Computed values

compound  symmetry  theory  remark  mixing enthalpy with respect to C2/m Ga2Te5 and C2/m Ga2S5 [meV per atom]
Ga2Te4S  C2/m  HSE06+D3(BJ)  doubtful: the cell and its end members may not have kept one structure  125.0